Computed values

Within r2SCAN, In5PAs4 (Cm) (-1.5% biaxial strain in the (001) plane) is found to have an energy relative to the unstrained structure of 4.019 meV atom⁻¹ and a ⟨σ_∥⟩ (tension positive) of -1.540 GPa.